First-principles data

According to r2SCAN+rVV10, wurtzite GaN alloyed with Zn and Si at 8.33% and 8.33% of the cation sites, respectively ((0001) film with εxx = εyy = -2% in the film plane, one Ga₄₀Zn₄Si₄N₄₈ SQS supercell, all dipoles reversed together via the layered hexagonal structure) (remark: this method missed its lab check; real films switch at far lower fields) has an Ec,int from the path's maximum slope, forward direction of 52.3 MV/cm and an intrinsic switching field from the maximum slope of the energy path, backward of 53.0 MV/cm.